DFT results

Task: estimate the r2SCAN result for a neutral vacant Nb site (next to 5 Nb and 3 Ta) in Ta₂Nb₅ [C2/m, no. 12] (28-atom cell, Nb-rich).
Answer: defect formation energy 3.0 eV